{"compound": "Ti2CoPd2Si4", "space_group": "P-3m1", "method": "r²SCAN", "calculated Eg [eV]": 0.00}
{"compound": "C4H10N2S4", "space_group": "P21/c", "method": "r2SCAN+D3(BJ)", "calculated Eg [eV]": 0.60}
{"compound": "V6CrGe", "space_group": "Pm-3", "system": "at 6 GPa", "method": "r²SCAN", "calculated Eg [eV]": 0.00}
{"compound": "BeZnSeTe", "space_group": "No. 25", "system": "-1% equibiaxial strain in (010)", "method": "GW (G₀W₀@HSE06)", "calculated Eg [eV]": 2.67}
{"compound": "Ni2In-type CaH2", "system": "unrelaxed symmetry: Cmcm", "method": "B3PW91", "calculated Eg [eV]": 2.05}
{"compound": "La2Fe2O3S2", "space_group": "No. 139", "system": "-2.4% axial strain in the [110] direction", "method": "r²SCAN", "calculated Eg [eV]": 0.00}
{"compound": "VCuAl", "space_group": "No. 129", "system": "-1% equibiaxial strain in (100)", "method": "WC", "calculated Eg [eV]": 0.00}
{"compound": "Mg2Ni2Ga3", "space_group": "No. 12", "method": "r²SCAN", "calculated Eg [eV]": 0.00}
{"compound": "NbSn2Se2S4", "space_group": "No. 12", "system": "-0.75% equibiaxial strain in (001)", "method": "r2SCAN+D3(BJ)", "calculated Eg [eV]": 0.00}
{"compound": "Ti3Pd3GeSi2", "space_group": "Imm2", "method": "HSE", "calculated Eg [eV]": 1.08}
{"compound": "W2CoAg", "space_group": "Pmm2", "system": "at 4 GPa", "method": "HSE", "calculated Eg [eV]": 0.00}
{"compound": "hexagonal close-packed Al", "system": "+1.6% strain along the [0001] axis, no transverse cell relaxation", "method": "HSE", "calculated Eg [eV]": 0.00, "measured": "unstrained Al (phase not stated): band gap = 0 eV (a metal, no gap)"}
{"compound": "CrInO4", "space_group": "No. 164", "system": "lattice parameters set to MoInO4 values", "method": "r²SCAN", "calculated Eg [eV]": 2.29}
{"compound": "Cu4LiAl", "space_group": "No. 12", "system": "+1% axial strain in the [001] direction", "method": "r²SCAN", "calculated Eg [eV]": 0.00}
{"compound": "ZrWSn2S8", "space_group": "C2/m", "method": "HSE", "calculated Eg [eV]": 0.00}
{"compound": "cubic double perovskite Sr2AlNbO6", "system": "+3.6% axial strain in the [111] direction", "method": "DD-RSH-CAM", "calculated Eg [eV]": 5.76}
{"compound": "Co6Al2BC", "space_group": "No. 166", "method": "PBEsol+DMFT", "calculated Eg [eV]": 0.00}
{"compound": "CsMgF3", "space_group": "Pm-3m", "system": "started as P4/mbm", "method": "r²SCAN", "calculated Eg [eV]": 7.99}
{"compound": "Ag2SiTe3", "space_group": "No. 44", "method": "HSE", "calculated Eg [eV]": 0.00}
{"compound": "CdBe4S3Te2", "space_group": "Imm2", "method": "HSE", "calculated Eg [eV]": 1.57}
{"compound": "Mn2Fe5Pd", "space_group": "No. 44", "method": "HISS", "remark": "not the ground state", "calculated Eg [eV]": 0.00}
{"compound": "Cd3SnSe4", "space_group": "No. 121", "method": "PBE0-1/3", "calculated Eg [eV]": 2.65}
{"compound": "W3Ta2NbAl2", "space_group": "No. 6", "method": "HSE12s", "calculated Eg [eV]": 0.00}
{"compound": "ScMnGe", "space_group": "No. 62", "method": "AM05", "remark": "not the ground state", "calculated Eg [eV]": 0.00}